Relaxed structures from a DFT study of SiHCl3 adsorbed on Si-terminated CoSi2(111) precovered with 3.4 (EtCp) per nm²

They can include metastable forms and reference structures, such as a clean host or a free molecule. Learned potentials proposed many of the starting structures, and made any amorphous part.

A slab (C35Cl3Co48H46Si97), relaxed in rev-vdW-DF2 with the first 72 atoms held:
229
Lattice="13.1029 0 0 -6.5515 11.3475 0 0 0 32.5" pbc="T T F"
Si 4.368 0 6
Si 10.919 0 6
Si 1.092 1.891 6
Si 7.643 1.891 6
Si -2.184 3.783 6
Si 4.368 3.783 6
Si 1.092 5.674 6
Si 7.643 5.674 6
Si -2.184 7.565 6
Si 4.368 7.565 6
Si -5.46 9.456 6
Si 1.092 9.456 6
Co 2.184 0 6.772
Co 8.735 0 6.772
Co -1.092 1.891 6.772
Co 5.46 1.891 6.772
Co 2.184 3.783 6.772
Co 8.735 3.783 6.772
Co -1.092 5.674 6.772
Co 5.459 5.674 6.772
Co -4.368 7.565 6.772
Co 2.184 7.565 6.772
Co -1.092 9.456 6.772
Co 5.459 9.456 6.772
Si 0 0 7.544
Si 6.551 0 7.544
Si 3.276 1.891 7.544
Si 9.827 1.891 7.544
Si 0 3.783 7.544
Si 6.551 3.783 7.544
Si -3.276 5.674 7.544
Si 3.276 5.674 7.544
Si 0 7.565 7.544
Si 6.551 7.565 7.544
Si -3.276 9.456 7.544
Si 3.276 9.456 7.544
Si 2.184 0 9.088
Si 8.735 0 9.088
Si -1.092 1.891 9.088
Si 5.46 1.891 9.088
Si 2.184 3.783 9.088
Si 8.735 3.783 9.088
Si -1.092 5.674 9.088
Si 5.459 5.674 9.088
Si -4.368 7.565 9.088
Si 2.184 7.565 9.088
Si -1.092 9.456 9.088
Si 5.459 9.456 9.088
Co 0 0 9.861
Co 6.551 0 9.861
Co 3.276 1.891 9.861
Co 9.827 1.891 9.861
Co 0 3.783 9.861
Co 6.551 3.783 9.861
Co -3.276 5.674 9.861
Co 3.276 5.674 9.861
Co 0 7.565 9.861
Co 6.551 7.565 9.861
Co -3.276 9.456 9.861
Co 3.276 9.456 9.861
Si 4.368 0 10.633
Si 10.919 0 10.633
Si 1.092 1.891 10.633
Si 7.643 1.891 10.633
Si -2.184 3.783 10.633
Si 4.368 3.783 10.633
Si 1.092 5.674 10.633
Si 7.643 5.674 10.633
Si -2.184 7.565 10.633
Si 4.368 7.565 10.633
Si -5.46 9.456 10.633
Si 1.092 9.456 10.633
Si 6.538 0.004 12.18
Si 13.076 0.004 12.186
Si 3.281 1.918 12.177
Si 9.825 1.881 12.166
Si 0.007 3.791 12.17
Si 6.554 3.764 12.184
Si 3.279 5.67 12.178
Si 9.809 5.676 12.18
Si 0.021 7.581 12.171
Si 6.546 7.57 12.171
Si 3.293 9.43 12.186
Si -3.286 9.477 12.162
Co 1.096 1.893 12.932
Co 10.913 3.775 12.921
Co -2.178 7.581 12.919
Co 7.63 9.466 12.941
Co 4.354 0.018 12.951
Co 7.654 1.861 12.96
Co 4.386 3.807 12.979
Co 1.103 5.682 12.955
Co 7.609 5.671 12.971
Co 4.386 7.537 12.971
Co 1.119 9.488 12.951
Co 4.331 11.338 12.974
Si -4.364 7.577 13.625
Si -1.091 9.47 13.645
Si 2.174 0.012 13.708
Si -1.089 1.895 13.662
Si 5.458 1.901 13.693
Si 2.18 3.79 13.698
Si 8.738 3.775 13.655
Si -1.088 5.679 13.657
Si 2.185 7.561 13.7
Si 5.456 9.449 13.701
Si 8.736 0.004 13.809
Si 5.446 5.676 13.818
Si -2.155 3.776 15.22
Si -2.133 7.586 15.223
Si -5.442 9.486 15.247
Si 4.282 0.016 15.269
Si 10.863 0.025 15.291
Si 1.123 1.878 15.264
Si 7.686 1.86 15.27
Si 4.352 3.843 15.321
Si 1.05 5.672 15.32
Si 7.57 5.705 15.277
Si 4.363 7.519 15.293
Si 1.125 9.495 15.262
Co -1.068 1.904 15.936
Co 8.723 3.794 15.924
Co -1.135 5.672 15.944
Co -4.332 7.574 15.876
Co -1.054 9.458 15.909
Co 5.462 1.921 15.963
Co 2.17 3.754 15.968
Co 2.158 7.59 15.973
Co 5.443 9.451 15.985
Co -4.421 11.344 16.086
Co 8.725 0.036 16.319
Co 5.438 5.72 16.287
Si 9.805 5.676 16.494
Si 6.416 0.006 16.554
Si 13.037 0.004 16.582
Si 6.577 3.757 16.622
Si 3.284 9.406 16.628
Si 6.658 7.672 16.731
Si -3.212 9.414 16.702
Si 3.313 1.936 16.795
Si 9.904 2.025 16.763
Si 0.022 3.78 16.835
Si 3.101 5.668 16.848
Si -0.008 7.587 16.835
C -1.714 5.678 17.927
C 5.58 6.406 18.212
C -4.435 11.26 18.157
C 8.572 0.785 18.265
H 7.553 1.138 18.439
C 6.001 4.994 18.372
H -2.724 5.621 18.433
C -0.929 4.482 18.5
H 4.598 6.759 18.521
C -1.037 6.931 18.484
C -3.586 10.03 18.525
C 2.431 10.759 18.487
C 2.926 1.141 18.585
H 1.556 5.581 18.562
H -1.726 7.78 18.625
C 9.704 1.671 18.708
H -1.575 3.619 18.715
H 5.24 4.287 18.717
C 6.71 7.267 18.692
H 1.687 9.98 18.687
H -5.415 11.227 18.665
C 2.629 5.738 18.775
H 2.336 1.884 19.149
H 5.625 2.058 19.124
C 7.28 5.056 19.098
H -4.143 9.241 19.053
H -0.471 1.602 19.222
H 9.455 2.601 19.236
H 2.541 7.971 19.194
H 6.461 8.195 19.221
C 3.714 10.816 19.192
C 4.11 0.6 19.313
C 10.681 0.765 19.335
C 7.672 6.349 19.312
C -2.426 10.59 19.261
H 3.101 3.623 19.448
H 7.808 4.169 19.448
H 4.263 9.934 19.522
C 2.822 6.985 19.56
H -3.497 7.245 19.555
C 3.122 4.681 19.69
C -0.322 5.075 19.721
C -0.427 6.432 19.747
H -1.636 9.966 19.685
C 5.131 1.493 19.943
C 11.926 1.249 20.003
H 6.708 0.006 20.245
C 8.803 6.811 20.177
H 6.367 10.674 20.316
H 4.613 2.262 20.546
H 0.14 4.472 20.506
H 9.836 4.912 20.54
H 11.682 2.147 20.601
H 0.667 8.073 20.585
C 6.178 0.79 20.805
C 3.367 6.693 20.78
H 8.43 7.657 20.787
C 12.609 0.214 20.892
C 3.555 5.25 20.851
C -0.127 7.362 20.881
H -1.027 7.99 21.033
C 9.378 5.74 21.104
H 6.931 1.508 21.165
H 5.787 8.082 21.307
H 0.405 0.649 21.353
H -4.361 10.05 21.42
H 3.357 8.661 21.61
H 5.717 0.316 21.683
H 3.98 4.719 21.706
H 8.591 5.319 21.748
H -2.942 6.166 21.747
H 5.388 11.221 21.697
C 3.721 7.653 21.874
H 1.138 6.058 22.08
C 0.24 6.68 22.195
C 5.225 7.707 22.176
H 5.62 6.707 22.415
H -0.579 6.03 22.542
Cl 2.944 1.142 22.817
H 3.188 7.362 22.798
Si -3.92 10.466 22.764
H 0.438 7.424 22.98
H 5.435 8.368 23.028
Cl -2.191 9.483 23.253
Cl -5.351 9.988 24.148

A slab (C35Cl3Co48H46Si97), relaxed in rev-vdW-DF2 with the first 72 atoms held:
229
Lattice="13.1029 0 0 -6.5515 11.3475 0 0 0 32.5" pbc="T T F"
Si 4.368 0 6
Si 10.919 0 6
Si 1.092 1.891 6
Si 7.643 1.891 6
Si -2.184 3.783 6
Si 4.368 3.783 6
Si 1.092 5.674 6
Si 7.643 5.674 6
Si -2.184 7.565 6
Si 4.368 7.565 6
Si -5.46 9.456 6
Si 1.092 9.456 6
Co 2.184 0 6.772
Co 8.735 0 6.772
Co -1.092 1.891 6.772
Co 5.46 1.891 6.772
Co 2.184 3.783 6.772
Co 8.735 3.783 6.772
Co -1.092 5.674 6.772
Co 5.459 5.674 6.772
Co -4.368 7.565 6.772
Co 2.184 7.565 6.772
Co -1.092 9.456 6.772
Co 5.459 9.456 6.772
Si 0 0 7.544
Si 6.551 0 7.544
Si 3.276 1.891 7.544
Si 9.827 1.891 7.544
Si 0 3.783 7.544
Si 6.551 3.783 7.544
Si -3.276 5.674 7.544
Si 3.276 5.674 7.544
Si 0 7.565 7.544
Si 6.551 7.565 7.544
Si -3.276 9.456 7.544
Si 3.276 9.456 7.544
Si 2.184 0 9.088
Si 8.735 0 9.088
Si -1.092 1.891 9.088
Si 5.46 1.891 9.088
Si 2.184 3.783 9.088
Si 8.735 3.783 9.088
Si -1.092 5.674 9.088
Si 5.459 5.674 9.088
Si -4.368 7.565 9.088
Si 2.184 7.565 9.088
Si -1.092 9.456 9.088
Si 5.459 9.456 9.088
Co 0 0 9.861
Co 6.551 0 9.861
Co 3.276 1.891 9.861
Co 9.827 1.891 9.861
Co 0 3.783 9.861
Co 6.551 3.783 9.861
Co -3.276 5.674 9.861
Co 3.276 5.674 9.861
Co 0 7.565 9.861
Co 6.551 7.565 9.861
Co -3.276 9.456 9.861
Co 3.276 9.456 9.861
Si 4.368 0 10.633
Si 10.919 0 10.633
Si 1.092 1.891 10.633
Si 7.643 1.891 10.633
Si -2.184 3.783 10.633
Si 4.368 3.783 10.633
Si 1.092 5.674 10.633
Si 7.643 5.674 10.633
Si -2.184 7.565 10.633
Si 4.368 7.565 10.633
Si -5.46 9.456 10.633
Si 1.092 9.456 10.633
Si 6.54 0.004 12.18
Si 13.074 0.004 12.186
Si 3.283 1.918 12.177
Si 9.825 1.882 12.167
Si 0.006 3.792 12.17
Si 6.555 3.762 12.184
Si 3.279 5.671 12.178
Si 9.81 5.676 12.181
Si 0.021 7.582 12.172
Si 6.545 7.569 12.17
Si 3.293 9.43 12.186
Si -3.285 9.477 12.162
Co 4.357 0.017 12.947
Co 1.096 1.894 12.93
Co 10.913 3.776 12.922
Co -2.178 7.581 12.92
Co 7.629 9.464 12.938
Co 7.655 1.86 12.962
Co 4.386 3.806 12.978
Co 1.103 5.683 12.955
Co 7.61 5.67 12.968
Co 4.385 7.537 12.972
Co 1.119 9.489 12.952
Co 4.33 11.338 12.978
Si -4.364 7.576 13.623
Si 2.175 0.012 13.698
Si -1.088 1.895 13.661
Si 5.459 1.9 13.696
Si 2.181 3.791 13.696
Si 8.738 3.774 13.658
Si -1.088 5.679 13.659
Si 2.184 7.563 13.701
Si 5.456 9.448 13.7
Si -1.091 9.47 13.651
Si 8.734 0.004 13.813
Si 5.448 5.676 13.815
Si -2.152 3.774 15.221
Si -2.133 7.585 15.226
Si -5.44 9.484 15.243
Si 4.287 0.016 15.264
Si 10.857 0.027 15.297
Si 1.125 1.887 15.26
Si 7.685 1.856 15.273
Si 4.356 3.841 15.319
Si 1.048 5.674 15.319
Si 7.575 5.698 15.274
Si 4.363 7.519 15.294
Si 1.119 9.497 15.264
Co -1.065 1.901 15.934
Co 8.729 3.787 15.928
Co -1.135 5.672 15.947
Co -4.333 7.569 15.874
Co -1.057 9.457 15.92
Co 5.462 1.921 15.968
Co 2.173 3.76 15.966
Co 2.156 7.593 15.973
Co 5.443 9.452 15.984
Co 2.135 0.003 16.064
Co 8.716 0.035 16.33
Co 5.443 5.719 16.282
Si 9.805 5.672 16.496
Si 6.406 0.007 16.572
Si 13.047 0.002 16.57
Si 6.582 3.754 16.623
Si 3.281 9.406 16.624
Si 6.658 7.673 16.729
Si -3.219 9.415 16.699
Si 3.313 1.937 16.793
Si 9.909 2.016 16.774
Si 0.025 3.78 16.831
Si 3.104 5.675 16.843
Si -0.008 7.585 16.842
C -1.707 5.672 17.931
C -4.48 11.28 18.13
C 5.59 6.394 18.206
C 8.578 0.793 18.285
C 6.028 4.985 18.36
H -2.718 5.614 18.435
H 7.567 1.173 18.453
C -0.924 4.471 18.499
H 4.607 6.736 18.522
C -1.028 6.922 18.495
C -3.65 10.042 18.51
C 2.4 10.756 18.493
C 2.883 1.154 18.578
H 1.567 5.564 18.571
H -1.716 7.772 18.64
H -5.462 11.253 18.632
C 9.738 1.644 18.724
H -1.57 3.606 18.714
H 5.276 4.274 18.714
C 6.712 7.265 18.689
H 1.641 9.989 18.681
C 2.638 5.745 18.777
H -4.227 9.256 19.019
H 2.287 1.908 19.123
C 7.307 5.06 19.085
H -0.45 1.526 19.18
H 2.5 7.97 19.211
H 6.452 8.188 19.223
C 3.691 10.77 19.183
C 4.037 0.597 19.339
C 10.7 0.704 19.328
H 5.554 2.073 19.252
H 9.52 2.575 19.264
C 7.684 6.357 19.305
C -2.509 10.588 19.281
H 3.194 3.64 19.412
H 7.848 4.177 19.428
H -3.487 7.255 19.538
H 4.217 9.869 19.497
C 2.822 6.991 19.562
C 3.184 4.697 19.668
C -0.32 5.059 19.723
H -1.741 9.954 19.731
C -0.423 6.416 19.759
C 11.982 1.129 19.971
C 5.037 1.471 20.029
H 6.312 10.485 20.112
C 8.815 6.825 20.167
H 6.639 0.007 20.297
H 0.131 4.45 20.509
H 9.844 4.923 20.532
H 11.782 1.988 20.64
H 0.645 8.064 20.618
C 12.684 0.018 20.749
H 4.498 2.209 20.652
C 3.65 5.271 20.815
C 3.416 6.708 20.763
H 8.448 7.675 20.773
C 6.062 0.734 20.889
C -0.126 7.327 20.909
H 0.559 0.348 21.127
C 9.391 5.755 21.094
H -1.039 7.929 21.095
H 6.776 1.441 21.337
H 5.861 8.019 21.34
H 1.693 3.099 21.617
H 4.138 4.753 21.642
H 3.433 8.681 21.581
H 5.528 11.038 21.608
H 5.569 0.185 21.706
H 8.605 5.338 21.742
H -2.924 6.177 21.734
C 3.768 7.667 21.86
H 1.208 6.038 22.045
C 0.285 6.617 22.195
C 5.265 7.687 22.202
H -0.501 5.922 22.531
H 5.622 6.685 22.484
H 3.205 7.393 22.771
Si 1.684 2.643 23.021
H 0.467 7.339 23.004
H 5.469 8.369 23.041
Cl 2.684 0.862 23.159
Cl -0.249 2.41 23.655
Cl 2.614 4.022 24.213

A slab (C35Cl3Co48H46Si97), relaxed in rev-vdW-DF2 with the first 72 atoms held:
229
Lattice="13.1029 0 0 -6.5515 11.3475 0 0 0 32.5" pbc="T T F"
Si 4.368 0 6
Si 10.919 0 6
Si 1.092 1.891 6
Si 7.643 1.891 6
Si -2.184 3.783 6
Si 4.368 3.783 6
Si 1.092 5.674 6
Si 7.643 5.674 6
Si -2.184 7.565 6
Si 4.368 7.565 6
Si -5.46 9.456 6
Si 1.092 9.456 6
Co 2.184 0 6.772
Co 8.735 0 6.772
Co -1.092 1.891 6.772
Co 5.46 1.891 6.772
Co 2.184 3.783 6.772
Co 8.735 3.783 6.772
Co -1.092 5.674 6.772
Co 5.459 5.674 6.772
Co -4.368 7.565 6.772
Co 2.184 7.565 6.772
Co -1.092 9.456 6.772
Co 5.459 9.456 6.772
Si 0 0 7.544
Si 6.551 0 7.544
Si 3.276 1.891 7.544
Si 9.827 1.891 7.544
Si 0 3.783 7.544
Si 6.551 3.783 7.544
Si -3.276 5.674 7.544
Si 3.276 5.674 7.544
Si 0 7.565 7.544
Si 6.551 7.565 7.544
Si -3.276 9.456 7.544
Si 3.276 9.456 7.544
Si 2.184 0 9.088
Si 8.735 0 9.088
Si -1.092 1.891 9.088
Si 5.46 1.891 9.088
Si 2.184 3.783 9.088
Si 8.735 3.783 9.088
Si -1.092 5.674 9.088
Si 5.459 5.674 9.088
Si -4.368 7.565 9.088
Si 2.184 7.565 9.088
Si -1.092 9.456 9.088
Si 5.459 9.456 9.088
Co 0 0 9.861
Co 6.551 0 9.861
Co 3.276 1.891 9.861
Co 9.827 1.891 9.861
Co 0 3.783 9.861
Co 6.551 3.783 9.861
Co -3.276 5.674 9.861
Co 3.276 5.674 9.861
Co 0 7.565 9.861
Co 6.551 7.565 9.861
Co -3.276 9.456 9.861
Co 3.276 9.456 9.861
Si 4.368 0 10.633
Si 10.919 0 10.633
Si 1.092 1.891 10.633
Si 7.643 1.891 10.633
Si -2.184 3.783 10.633
Si 4.368 3.783 10.633
Si 1.092 5.674 10.633
Si 7.643 5.674 10.633
Si -2.184 7.565 10.633
Si 4.368 7.565 10.633
Si -5.46 9.456 10.633
Si 1.092 9.456 10.633
Si 6.542 0.005 12.179
Si 13.072 0.005 12.186
Si 3.283 1.919 12.177
Si 9.825 1.882 12.167
Si 0.005 3.793 12.17
Si 6.556 3.761 12.185
Si 3.279 5.671 12.178
Si 9.809 5.676 12.181
Si 0.022 7.585 12.172
Si 6.545 7.567 12.17
Si 3.293 9.431 12.186
Si -3.284 9.477 12.161
Co 4.36 0.019 12.944
Co 1.095 1.896 12.927
Co 10.912 3.776 12.923
Co -2.178 7.582 12.92
Co 7.629 9.464 12.933
Co 7.656 1.859 12.966
Co 4.387 3.807 12.978
Co 1.103 5.684 12.954
Co 7.609 5.669 12.969
Co 4.385 7.537 12.971
Co 1.12 9.491 12.956
Co 4.33 11.34 12.98
Si -4.365 7.576 13.62
Si -1.091 9.471 13.649
Si 2.176 0.012 13.689
Si -1.088 1.896 13.664
Si 5.458 1.901 13.7
Si 2.18 3.792 13.693
Si 8.738 3.774 13.661
Si -1.088 5.679 13.659
Si 2.185 7.563 13.701
Si 5.457 9.448 13.698
Si 8.736 0.005 13.818
Si 5.447 5.676 13.816
Si -2.153 3.774 15.223
Si -2.131 7.586 15.225
Si -5.442 9.479 15.235
Si 4.29 0.017 15.261
Si 10.857 0.029 15.301
Si 1.124 1.889 15.255
Si 7.683 1.854 15.28
Si 4.355 3.842 15.319
Si 1.047 5.678 15.318
Si 7.572 5.695 15.275
Si 4.363 7.52 15.293
Si 1.122 9.502 15.269
Co -1.063 1.904 15.939
Co 8.726 3.786 15.932
Co -1.135 5.672 15.949
Co -4.333 7.565 15.869
Co -1.057 9.46 15.916
Co 5.46 1.921 15.974
Co 2.17 3.765 15.962
Co 2.157 7.596 15.973
Co 5.444 9.454 15.981
Co -4.418 11.344 16.045
Co 8.723 0.038 16.348
Co 5.44 5.719 16.284
Si 9.805 5.669 16.496
Si 6.409 0.007 16.582
Si 13.053 0.001 16.567
Si 6.578 3.754 16.63
Si 3.286 9.406 16.629
Si 6.658 7.671 16.724
Si -3.221 9.414 16.685
Si 3.301 1.935 16.776
Si 9.911 2.022 16.779
Si 0.026 3.784 16.84
Si 3.101 5.675 16.845
Si -0.008 7.59 16.835
C -1.707 5.679 17.932
C -4.521 11.254 18.107
C 5.587 6.408 18.205
C 8.597 0.798 18.305
C 6.004 4.996 18.371
H -2.719 5.62 18.434
C 2.828 1.137 18.547
H 7.583 1.169 18.474
C -0.919 4.488 18.511
H 4.605 6.763 18.512
C -1.034 6.936 18.486
C -3.679 10.026 18.493
C 2.435 10.767 18.518
H 1.553 5.617 18.558
H -1.725 7.785 18.622
H -5.502 11.218 18.614
C 9.751 1.663 18.732
H -1.561 3.622 18.733
H 5.241 4.293 18.719
C 6.717 7.269 18.686
H 1.686 9.992 18.714
C 2.629 5.748 18.775
H -4.248 9.231 18.998
H 2.222 1.89 19.08
C 7.283 5.058 19.098
H -0.43 1.568 19.16
H 5.482 2.086 19.2
H 2.599 7.978 19.217
H 6.468 8.198 19.213
C 3.731 10.799 19.2
C 3.983 0.597 19.315
C 10.727 0.74 19.336
H 9.526 2.596 19.265
C 7.678 6.352 19.306
C -2.548 10.587 19.266
H 3.059 3.616 19.416
H 7.811 4.171 19.448
H -3.487 7.24 19.537
H 4.275 9.906 19.511
C 2.856 6.981 19.572
C 3.105 4.671 19.673
C -0.314 5.089 19.73
H -1.773 9.964 19.717
C -0.423 6.446 19.751
C 12.007 1.192 19.965
C 4.976 1.488 19.988
H 6.594 0.044 20.249
C 8.815 6.811 20.166
H 6.392 10.575 20.184
H 0.152 4.49 20.516
H 9.83 4.9 20.517
H 11.799 2.072 20.602
H 4.436 2.227 20.609
H 0.674 8.095 20.565
C 12.726 0.124 20.787
C 6.013 0.767 20.842
C 3.566 5.215 20.835
C 3.413 6.663 20.781
H 8.454 7.66 20.778
C -0.114 7.384 20.877
H -1.015 8.011 21.039
C 9.388 5.734 21.086
H 0.581 0.504 21.172
H 6.718 1.491 21.277
H 5.92 7.851 21.331
H 3.538 8.633 21.585
H 5.567 11.151 21.645
H 5.535 0.217 21.667
H 3.992 4.666 21.677
H 8.603 5.32 21.738
H -2.919 6.147 21.721
H 2.212 10.725 21.842
C 3.818 7.606 21.873
H 1.179 6.097 22.067
C 0.276 6.711 22.19
C 5.317 7.551 22.201
H 5.626 6.532 22.479
Cl 9.359 2.115 22.591
H -0.532 6.055 22.55
H 3.247 7.373 22.79
H 0.476 7.461 22.97
H 5.562 8.222 23.037
Si 8.987 0.158 23.074
Cl 4.044 10.756 24.096
Cl 7.344 0.048 24.288

A slab (C35Cl3Co48H46Si97), relaxed in rev-vdW-DF2 with the first 72 atoms held:
229
Lattice="13.1029 0 0 -6.5515 11.3475 0 0 0 32.5" pbc="T T F"
Si 4.368 0 6
Si 10.919 0 6
Si 1.092 1.891 6
Si 7.643 1.891 6
Si -2.184 3.783 6
Si 4.368 3.783 6
Si 1.092 5.674 6
Si 7.643 5.674 6
Si -2.184 7.565 6
Si 4.368 7.565 6
Si -5.46 9.456 6
Si 1.092 9.456 6
Co 2.184 0 6.772
Co 8.735 0 6.772
Co -1.092 1.891 6.772
Co 5.46 1.891 6.772
Co 2.184 3.783 6.772
Co 8.735 3.783 6.772
Co -1.092 5.674 6.772
Co 5.459 5.674 6.772
Co -4.368 7.565 6.772
Co 2.184 7.565 6.772
Co -1.092 9.456 6.772
Co 5.459 9.456 6.772
Si 0 0 7.544
Si 6.551 0 7.544
Si 3.276 1.891 7.544
Si 9.827 1.891 7.544
Si 0 3.783 7.544
Si 6.551 3.783 7.544
Si -3.276 5.674 7.544
Si 3.276 5.674 7.544
Si 0 7.565 7.544
Si 6.551 7.565 7.544
Si -3.276 9.456 7.544
Si 3.276 9.456 7.544
Si 2.184 0 9.088
Si 8.735 0 9.088
Si -1.092 1.891 9.088
Si 5.46 1.891 9.088
Si 2.184 3.783 9.088
Si 8.735 3.783 9.088
Si -1.092 5.674 9.088
Si 5.459 5.674 9.088
Si -4.368 7.565 9.088
Si 2.184 7.565 9.088
Si -1.092 9.456 9.088
Si 5.459 9.456 9.088
Co 0 0 9.861
Co 6.551 0 9.861
Co 3.276 1.891 9.861
Co 9.827 1.891 9.861
Co 0 3.783 9.861
Co 6.551 3.783 9.861
Co -3.276 5.674 9.861
Co 3.276 5.674 9.861
Co 0 7.565 9.861
Co 6.551 7.565 9.861
Co -3.276 9.456 9.861
Co 3.276 9.456 9.861
Si 4.368 0 10.633
Si 10.919 0 10.633
Si 1.092 1.891 10.633
Si 7.643 1.891 10.633
Si -2.184 3.783 10.633
Si 4.368 3.783 10.633
Si 1.092 5.674 10.633
Si 7.643 5.674 10.633
Si -2.184 7.565 10.633
Si 4.368 7.565 10.633
Si -5.46 9.456 10.633
Si 1.092 9.456 10.633
Si 6.538 0.004 12.18
Si 13.076 0.004 12.186
Si 3.282 1.918 12.177
Si 9.826 1.881 12.166
Si 0.007 3.791 12.17
Si 6.554 3.764 12.184
Si 3.279 5.671 12.178
Si 9.809 5.676 12.18
Si 0.021 7.581 12.171
Si 6.546 7.571 12.171
Si 3.293 9.43 12.186
Si -3.286 9.477 12.162
Co 1.097 1.893 12.932
Co 10.913 3.775 12.921
Co -2.178 7.581 12.919
Co 7.63 9.466 12.941
Co 4.354 0.018 12.95
Co 7.655 1.861 12.96
Co 4.386 3.807 12.979
Co 1.104 5.682 12.955
Co 7.609 5.672 12.97
Co 4.386 7.537 12.97
Co 1.119 9.488 12.951
Co 4.331 11.338 12.973
Si -4.363 7.578 13.625
Si -1.091 9.47 13.644
Si 2.174 0.012 13.708
Si -1.089 1.895 13.662
Si 5.458 1.901 13.692
Si 2.18 3.79 13.698
Si 8.738 3.775 13.655
Si -1.087 5.679 13.657
Si 2.185 7.562 13.7
Si 5.456 9.449 13.701
Si 8.736 0.004 13.808
Si 5.447 5.677 13.817
Si -2.154 3.776 15.22
Si -2.133 7.586 15.223
Si -5.441 9.487 15.248
Si 4.283 0.016 15.269
Si 10.864 0.026 15.291
Si 1.125 1.878 15.265
Si 7.686 1.86 15.269
Si 4.353 3.843 15.321
Si 1.05 5.672 15.319
Si 7.571 5.705 15.277
Si 4.363 7.519 15.293
Si 1.127 9.495 15.262
Co -1.067 1.905 15.935
Co 8.723 3.794 15.924
Co -1.135 5.672 15.944
Co -4.331 7.574 15.876
Co -1.053 9.458 15.909
Co 5.463 1.921 15.962
Co 2.17 3.755 15.968
Co 2.158 7.591 15.973
Co 5.444 9.451 15.984
Co -4.419 11.344 16.087
Co 8.726 0.037 16.318
Co 5.438 5.721 16.287
Si 9.805 5.676 16.494
Si 6.417 0.006 16.553
Si 13.037 0.004 16.581
Si 6.577 3.757 16.621
Si 3.285 9.406 16.627
Si 6.659 7.672 16.731
Si -3.21 9.414 16.702
Si 3.314 1.936 16.795
Si 9.905 2.025 16.762
Si 0.023 3.781 16.835
Si 3.101 5.668 16.848
Si -0.007 7.587 16.835
C -1.713 5.678 17.927
C 5.581 6.406 18.211
C -4.428 11.259 18.157
C 8.575 0.785 18.264
H 7.557 1.139 18.438
C 6.001 4.994 18.37
H -2.724 5.621 18.433
C -0.928 4.483 18.499
H 4.599 6.76 18.52
C -1.036 6.931 18.484
C -3.577 10.03 18.526
C 2.433 10.759 18.485
C 2.931 1.141 18.585
H 1.557 5.584 18.563
H -1.725 7.78 18.626
C 9.708 1.67 18.707
H -1.574 3.619 18.715
H 5.24 4.287 18.716
C 6.712 7.266 18.692
H 1.689 9.98 18.686
H -5.408 11.224 18.665
C 2.631 5.74 18.776
H 5.632 2.059 19.116
C 7.279 5.055 19.097
H -4.132 9.242 19.057
H -0.467 1.599 19.215
H 2.341 1.883 19.151
H 9.46 2.6 19.236
H 2.546 7.972 19.195
H 6.464 8.195 19.221
C 3.717 10.814 19.189
C 4.117 0.603 19.31
C 10.685 0.762 19.332
C 7.672 6.348 19.311
C -2.416 10.592 19.258
H 3.099 3.623 19.447
H 7.807 4.167 19.447
H 4.266 9.931 19.518
C 2.826 6.986 19.561
H -3.496 7.243 19.555
C 3.123 4.682 19.69
C -0.321 5.075 19.72
C -0.426 6.432 19.747
H -1.623 9.969 19.681
C 5.139 1.498 19.938
C 11.932 1.244 19.997
H 6.716 0.012 20.246
C 8.804 6.808 20.177
H 6.371 10.668 20.304
H 4.621 2.269 20.538
H 0.142 4.472 20.505
H 9.835 4.908 20.538
H 11.691 2.142 20.598
H 0.669 8.073 20.583
C 6.186 0.799 20.802
C 3.373 6.692 20.78
H 8.431 7.653 20.788
C 12.618 0.208 20.882
C 3.559 5.249 20.85
C -0.125 7.363 20.88
H -1.025 7.99 21.033
C 9.379 5.736 21.103
H 6.94 1.518 21.158
H 0.417 0.64 21.338
H 5.799 8.071 21.308
H -4.342 10.046 21.416
H 3.372 8.661 21.61
H 5.726 0.33 21.683
H 3.984 4.717 21.705
H 8.591 5.315 21.747
H -2.94 6.16 21.745
H 5.4 11.215 21.69
C 3.731 7.652 21.874
H 1.143 6.059 22.078
C 0.244 6.68 22.193
C 5.236 7.699 22.176
H 5.625 6.697 22.416
H -0.573 6.03 22.542
Cl 2.944 1.146 22.807
H 3.197 7.363 22.798
Si -3.908 10.469 22.759
H 0.443 7.424 22.979
H 5.448 8.36 23.028
Cl -2.174 9.498 23.257
Cl -5.34 9.987 24.141
